DFT results

cubic K3Sb [Fm-3m] | DFT-HSE06 | calculated least direct gap 1.47 eV [experiment: band gap = 1.4 eV (cubic, p-type)]
orthorhombic Pd₃NaH₂ [Cmmm] | r²SCAN+rVV10 | volume 11.2 Å³ per atom
WMo2O9 [P21/m] | r²SCAN+rVV10 | density 5.84 g/cm³ | energy above competing phases 43 meV/atom | cohesive energy 5.97 eV/atom
tetragonal IrHoSi₃ [I4mm] | DFT-r2SCAN (remark: 4f moments left out) | net magnetic moment 0.00 μB per atom
L12 PbPt₃ [Pm3̄m], (111)-oriented surface | DFT-PBE | work function 4.71 eV
SiHBr(CN)₂ system | Our DFT code (PBE-D3) | lattice energy 80.2 kJ/mol | molar volume 76.5 cm³/mol
AlSb grown in a hydrogen ambient (10^−1 bar, 900 °C, anion share 0.8) with Zn at a doping level of 10^19.76 cm⁻³ and given a post-growth anneal at 450 °C | VASP (PBEsol with hybrid band edges) | log10 of the holes per cm³ 19.74 | log10 of the solubility per cm³ 20.18 | supersaturation -0.168 eV
Na2ThP2 [P-3m1] | r²SCAN+rVV10 | calculated least direct gap 1.93 eV
hexagonal Re₂C [P6₃/mmc], (101̄0)-oriented surface | RPBE | adsorption energy of H by RPBE -0.69 eV
orthorhombic Cs₂SeS [Pmc2₁] | DFT-HSE06 | calculated least direct gap 2.62 eV
orthorhombic PdPBr [Cmcm] | HISS | calculated band gap by HISS 2.08 eV | calculated excess of the least direct gap over the band gap by HISS 0.03 eV
orthorhombic BeCsBN₂ [Fmmm] | r²SCAN+rVV10 | net magnetic moment 0.00 μB per atom